At the DFT (r2SCAN) level, a triclinic Ge3Si13(01-1) slab (P1, no. 1) shows a semilocal ionisation energy of 4.97 eV and a semilocal electron affinity of 4.22 eV.
According to r2SCAN+rVV10, the (010) surface of Y3GaO6 (Cmc21) has a semilocal ionisation energy of 7.10 eV and a semilocal electron affinity of 2.75 eV.
At the r2SCAN+rVV10 level, the (001) surface of ZnAs (Pbca) (against: GaAs) (remark: about 0.4 eV less on a face of like energy) shows a semilocal ionisation energy of 4.69 eV and a semilocal electron affinity of 4.09 eV.
According to r2SCAN+rVV10, a monoclinic CuAlTeS(110) slab (Cc, no. 9) (remark: from the mean of two faces 0.4 eV apart) has a semilocal ionisation energy of 5.19 eV and a semilocal electron affinity of 3.40 eV.
At the DFT (r2SCAN) level, a hexagonal LiTaO2(11-20) slab (P63/mmc, no. 194) shows a semilocal ionisation energy of 3.50 eV and a semilocal electron affinity of 1.36 eV.
According to DFT (r2SCAN), a rhombohedral Li2Cd3O4(10-17) slab (R-3m, no. 166) (against: water) has a semilocal ionisation energy of 4.77 eV and a semilocal electron affinity of 3.65 eV.
At the r2SCAN+rVV10 level, the (010) surface of MgSbF5 (C2/c) (remark: about 0.7 eV less on a face of like energy) shows a semilocal ionisation energy of 8.03 eV and a semilocal electron affinity of 3.14 eV.
At the r2SCAN+rVV10 level, a monoclinic BaMg2S3(100) slab (C2/m, no. 12) shows a semilocal ionisation energy of 4.69 eV and a semilocal electron affinity of 2.32 eV.
At the r2SCAN+rVV10 level, a tetragonal Cd4TeSe2S(110) slab (I-42m, no. 121) (against: CdTe) shows a semilocal ionisation energy of 5.88 eV and a semilocal electron affinity of 4.80 eV.
According to DFT (r2SCAN), a tetragonal BaSrMgWO6(001) slab (P4/nmm, no. 129) (remark: from the mean of two faces 2.0 eV apart; about 1.6 eV less on a face of like energy) has a semilocal ionisation energy of 5.20 eV and a semilocal electron affinity of 1.82 eV.
At the r2SCAN+rVV10 level, a CrVO4-type indium orthophosphate(010) slab shows a semilocal ionisation energy of 9.05 eV and a semilocal electron affinity of 5.71 eV.
At the r2SCAN+rVV10 level, the (010) surface of MgSbO2Cl (P21/m) (atoms: as cut) shows a semilocal ionisation energy of 5.42 eV and a semilocal electron affinity of 1.78 eV.
At the r2SCAN+rVV10 level, a tetragonal Cu2BeSiTe4(102) slab (I-4, no. 82) shows a semilocal ionisation energy of 4.94 eV and a semilocal electron affinity of 4.13 eV.
At the r2SCAN+rVV10 level, a trigonal GaAlN2(10-10) slab (P3m1, no. 156) (atoms: as cut) (remark: from the mean of two faces 0.6 eV apart) shows a semilocal ionisation energy of 5.84 eV and a semilocal electron affinity of 2.45 eV.
According to r2SCAN+D3, a wurtsalt ZnZrN2(11-20) slab (remark: a learned potential puts a cut that couldn't be used 0.16 J/m² lower) has a semilocal ionisation energy of 4.29 eV and a semilocal electron affinity of 1.80 eV.
At the r2SCAN+rVV10 level, an orthorhombic Cd2OS(100) slab (Pna21, no. 33) shows a semilocal ionisation energy of 6.37 eV and a semilocal electron affinity of 5.49 eV.